Q: What does r²SCAN+rVV10, harmonic give for pyrite-type RhTe2 (element: Te)?
A: The softest optical mode frequency at the Γ point (r2SCAN, negative for an unstable mode) is 68 cm⁻¹, the r2SCAN maximum zone-center phonon frequency without the nonanalytic correction is 198 cm⁻¹, the lowest r2SCAN phonon frequency at zone-boundary points q = G/2 (negative if imaginary) is 47 cm⁻¹, the largest imaginary phonon frequency (r2SCAN, given as negative, 0 if none) is 0 cm⁻¹, the upper limit of the r2SCAN phonon spectrum is 198 cm⁻¹ and the phonon DOS centroid (r2SCAN) is 133 cm⁻¹.

Q: What does HSE give for Ge6La3N11 (P4bm, #100)?
A: The computed E_g is 4.25 eV.